P42/nmc tetragonal HfO2, Ba on 6.25% of cation sites, compensating O vacancies on 3.12% of O sites, clamped to the polar phase's (111) plane at 0% biaxial strain, in its own lowest orientation, one quasi-random Hf30Ba2O62 cell
functional: r²SCAN+rVV10
remark: the tetragonal cell is distorted, and is tetragonal only on average
average effective coordination number of Ba: 7.4
d_mean(Ba), bond length: 2.613 Å
average effective coordination number of Hf: 6.6
d_mean(Hf), bond length: 2.135 Å
average effective coordination number of O: 3.3
d_mean(O), bond length: 2.140 Å

orthorhombic antipolar Hf0.5Zr0.5O2 (space group No. 61, Pbca) containing barium on 6.25% of its cation sites and charge-balancing oxygen vacancies on 3.12% of its O sites, clamped to the polar phase's (001) plane at +2% biaxial strain, in its own lowest orientation, one quasi-random Hf15Zr15Ba2O62 cell
functional: r²SCAN+rVV10
average effective coordination number of Ba: 7.1
d_mean(Ba), bond length: 2.651 Å
average effective coordination number of Hf: 6.6
d_mean(Hf), bond length: 2.133 Å
average effective coordination number of Zr: 6.4
d_mean(Zr), bond length: 2.150 Å

Pca2₁ Hf0.5Zr0.5O2 with 3.12% Ba on cation sites, compensated by vacancies on 1.56% of O sites, clamped to the polar phase's (001) plane at +1% biaxial strain, in its own lowest orientation, one quasi-random Zr16Hf15BaO63 cell
functional: r²SCAN+rVV10
average effective coordination number of Ba: 6.9
d_mean(Ba), bond length: 2.601 Å
average effective coordination number of Hf: 6.6
d_mean(Hf), bond length: 2.131 Å
average effective coordination number of Zr: 6.6
d_mean(Zr), bond length: 2.146 Å

polar orthorhombic (Pca21) ZrO2 with Ba on 3.12% of the cation sites and W on 3.12% of the cation sites, stress-free, one quasi-random Zr30BaWO64 cell
functional: r²SCAN+rVV10
average effective coordination number of Ba: 7.0
d_mean(Ba), bond length: 2.495 Å
average effective coordination number of Zr: 6.6
d_mean(Zr), bond length: 2.145 Å
average effective coordination number of W: 6.1
d_mean(W), bond length: 1.966 Å